Calculated properties

Calculations on CdAs2 [I4122] (-1.6% uniaxial strain along [001]) with DFT-LDA (remark: without LO-TO splitting) yield a highest-frequency Γ mode without LO–TO splitting of 259 cm^-1.

Calculations on Hf₂Ge [No. 140] (-3% biaxial strain in (001), no Poisson relaxation) with r²SCAN (remark: without LO-TO splitting) yield a highest-frequency Γ mode without LO–TO splitting of 270 cm^-1.